DFT results

r2SCAN+U+rVV10 predicts that orthorhombic K5TiCl8 (space group Cmmm) has a net moment of 0.07 μB/atom. r2SCAN+rVV10 predicts that monoclinic La4Y3S8 (space group C2/m) has a unscreened plasma energy of free electrons of 3.74 eV, a least unscreened plasma energy over polarisations of 3.67 eV, a lowest plasmon of 2.05 eV, a width of clear window above plasmon of 0.00 eV, a plasmonic quality −ε1/ε2 at 633 nm of 0.42 and a sunlight absorbed by an opaque piece of 47 %. r2SCAN predicts that CaMgGa3 (space group I-4m2) has a permittivity at 633 nm (ε1) of 4.0 and a permittivity at 633 nm (ε2) of 29. r2SCAN gives rhombohedral LiPtF6 (space group R-3) a shear modulus of 19.0 GPa, a Young's modulus of 45.2 GPa, a Poisson ratio of 0.19, a density of 5.46 g/cm³, a hydrostatic bulk modulus of 23.1 GPa and a universal anisotropy index of 0.90. r2SCAN+rVV10 shifted to the HSE06 gap predicts that trigonal CsMgScI6 (space group P312) has a refractive index at 589 nm (across c) of 2.01 and a refractive index at 589 nm (along c) of 1.96. r2SCAN predicts that orthorhombic NbMo2 (space group Fmmm) has a colour CIELAB (L*) of 82, a colour CIELAB (a*) of -1, a colour CIELAB (b*) of 1 and a colour CIELAB (C*) of 2. r2SCAN+U predicts that monoclinic NaCu4F8 (space group C2/m) has a resistivity times mean free path along worst axis of 550 ×10⁻¹⁶ Ω m² and a spin polarisation of current of -100 %. r2SCAN gives La3IrIn5 (space group P-62m) an electrons per atom (filled shells, In 5s) of 1.1, a band centre from the Fermi level (filled shells, In 5s) of -5.65 eV, an electrons per atom (filled shells, In 5p) of 2.1 and a band centre from the Fermi level (filled shells, In 5p) of -2.23 eV. r2SCAN+U gives orthorhombic Ca2CoO4 (space group Immm) an absorption of a small sphere in water (400 to 700 nm) of 19 μm²/μm³ and an absorption of a small sphere in water (700 to 1350 nm) of 12 μm²/μm³. r2SCAN predicts that orthorhombic La2Ag4Zn3 (space group Fmmm) has a colour CIELAB (L*) of 83, a colour CIELAB (a*) of -1, a colour CIELAB (b*) of 5 and a colour CIELAB (C*) of 5. r2SCAN predicts that tetragonal CeFe2Si2 (space group I4/mmm) has a unscreened plasma energy of free electrons of 2.04 eV, a least unscreened plasma energy over polarisations of 1.91 eV, a lowest plasmon of 15.88 eV, a sunlight absorbed by an opaque piece of 46 %, a daylight through a 10 nm film of 29 % and a width of hyperbolic range of 0.00 eV. r2SCAN predicts that rhombohedral Zn7Ga6 (space group R-3m) has a width of hyperbolic range of 0.00 eV and a mean interband ε2 from 800 to 2500 nm of 118.